crystal & system & theory & remark & passivation reaction energy (negative if exothermic) exchanging atoms with H2 molecules (Fermi level at mid-gap of Si0.75Ge0.25) [eV] \\
\hline
N on Si's site with added H near the interface of pseudomorphic Si0.75Ge0.25 on Si(001) & within Si$_{0.75}$Ge$_{0.25}$, 0.3 Å from interface no. 1 & r2SCAN & one site in one model; the passivant doesn't stay bonded at the defect; not checked against measurements & -0.29 \\